DFT results

Compound  Symmetry  System  Method  Remark  Result
MnFe11Ir4  No. 221  biaxially strained by +0.8% in the (001) plane  PET-OMat-S (machine-learned potential)  -  E(ε) − E(0) 1.162 meV/atom; average in-plane stress (σxx + σyy)/2 (tensile > 0) 1.831 GPa
Pb2FeMoO6  No. 225  -  LDA (VWN)  -  DOS within ~0.2 eV of EF 0.200 states/eV per atom; electron spin polarization in an energy window around EF -97.73 %; largest single-site spin moment (m_max) 3.685 Bohr magnetons
Zn3SnO  No. 221  -  SevenNet-0 (machine-learned potential)  -  atomic volume 16.1 Å³/atom
VW3O8  No. 44  -  r²SCAN  -  DOS within ~0.4 eV of EF 0.316 states/eV per atom
Sc5GaP6  P4/mmm  -  rev-vdW-DF2  -  DOS within ~0.4 eV of EF 0.238 states/eV per atom
Mg2AsP7  No. 1  uniaxial strain ∥ [001]: -1%  GGA-PBEsol  -  computed energy band gap 0.23 eV
Pb2CdSnTe4  R3m  -1.5% uniaxial strain along [0001]  HSE  doubtful: the cell may not be fully relaxed  computed energy band gap 0.60 eV
Sr3Si2SnGe  No. 44  -  GGA-PBEsol  -  DOS within ~0.2 eV of EF 0.589 states/eV per atom